First-principles data

orthorhombic PdAu2Ga3 in Pmc2_1 / DFT (r2SCAN) / C11 147 GPa / C12 99.0 GPa / C13 117 GPa / C22 185 GPa / C23 78.3 GPa / C33 148 GPa
orthorhombic Sr2RhAs in Amm2 / r2SCAN+rVV10 / minimum rhodium–arsenic bond distance d_min 2.47 Å / minimum strontium–rhodium bond distance d_min 3.02 Å / minimum strontium–arsenic bond distance d_min 3.03 Å
rhombohedral Ta2CrAl3 in R-3m / r2SCAN with spin–orbit coupling / MCA constant 0.90 MJ/m³ / E_MAE 0.52 meV per magnetic atom
cubic K2LiZnF6 in Fm-3m / DFT (r2SCAN) / unscreened Drude plasma energy 1.01 eV / lowest plasmon frequency 0.65 eV / width Δ(ħω) of the transparency band above the plasmon 0.09 eV / opaque-surface solar absorptance α_sol 83 % / T_vis of a 10 nm film 96 % / average imaginary part of the interband relative permittivity (800–2500 nm) 2.7